Computed values

We ran r2SCAN on Li4CuBr5 [R3m] and found that its electron band mass is 0.38 m₀.
When Ta₂Co₇ [C2/m] is calculated with HSE06, the net magnetic moment μ is 1.34 μB/atom.
When MgCd5SeTe5 [P3m1] is calculated with r2SCAN, the electron band mass is 0.11 m₀.
We ran HISS on La₂Rh₄PtBi₃ [P4̄m2] and found that its density of electronic states g(E) within roughly 0.2 eV on either side of the Fermi level is 0.380 states/eV per atom.
We ran PBEsol on zircon-type gadolinium orthovanadate ([110] axis strained uniaxially by +1%) and found that its largest local magnetic moment (spin contribution) is 6.784 μB, its strain energy is 0.196 meV per atom and its uniaxial stress σ (positive in tension) is 0.511 GPa.
We ran PET-OMat-S (machine-learned potential) on Sc₄FePd₂Zn [R3̄m] and found that its bulk elastic modulus is 91 GPa.
When FePdNi [P-6m2] is calculated with PBEsol, the atomic volume is 12.3 Å³ per atom.
When BeNaAgSiSe₄ [I4̄] (I4̄ configuration, 33% heteroatomic pairs) is calculated with SOGGA (remark: doubtful: it includes the strain energy of another functional's geometry), the formation enthalpy is -0.43 eV per atom.
We ran r2SCAN on iron monosulfide [P6̄m2] (using the TiS cell parameters) (remark: doubtful) and found that its VRH shear modulus G is 43.24 GPa, its polycrystalline Young's modulus (Hill) is 112.7 GPa, its elastic modulus C11 is 151.1 GPa, its elastic modulus C12 is 52.21 GPa, its elastic modulus C13 is 60.50 GPa and its elastic modulus C33 is 227.9 GPa.
We ran PET-MAD-S 1.6+D3(BJ) (machine-learned potential) on Cs3LiPd2H4 [Amm2] and found that its atomic volume is 23.1 Å³ per atom.
We ran PBEsol on Zr₃NbMg₂C₂ [P3m1] and found that its density of electronic states g(E) within roughly 0.2 eV on either side of the Fermi level is 0.885 states/eV per atom.
When UAg₂Si₂ [I4/mmm] is calculated with optB88-vdW, the density of electronic states g(E) within roughly 0.2 eV on either side of the Fermi level is 1.280 states/eV per atom, the electron spin polarization in an energy window around EF is 73.79 % and the largest local magnetic moment (spin contribution) is 2.377 μB.